DFT results

At the ωB97X-D3(BJ) level, gaseous MoCpH(CO)⁻ (doublet, anion of: carbonyl(cyclopentadienyl)hydridomolybdenum) (remark: a ground state's spin is unsure) shows a Hirshfeld partial charge on molybdenum of 0.20 e, a net Hirshfeld charge on the C₅H₅ ligand of -0.44 e, a net Hirshfeld charge on the single-atom hydrogen ligand of the central molybdenum of -0.27 e, a sum of Hirshfeld atomic charges over the CO ligand of -0.48 e, a Hirshfeld spin density on Mo of 0.90 and a Hirshfeld spin population on the Cp ligand of 0.13.